formula & symmetry & method & result & measured \\
\hline
MgGeAs2 & I-42d & r2SCAN meta-GGA & ΔH_f -0.4 eV/atom & - \\
La2Se3 & #164 & HSE06 hybrid DFT & computed band gap 2.6 eV & La2Se3 (I-43d): band gap 2.3 eV \\